| Compound | Space group | System | Functional | Remark | Result |
|---|---|---|---|---|---|
| AlBAs2 | R3m | (11-20) surface, 13.0 Å film | r2SCAN | - | ionization potential 5.0 eV |
| indium gallium selenide (In5GaSe6) | - | 2D form | PBEsol | doubtful | electron affinity 4.3 eV |